r²SCAN gives an interstitial Be solute atom in hydrogenated amorphous silicon carbonitride SiCN:H (39% H) (q = +2, average of the lowest-energy sites of the cells) (remark: this method missed its lab check; the glass is a bond-switching model) a nearest-neighbor distance of Be of 1.69 angstrom.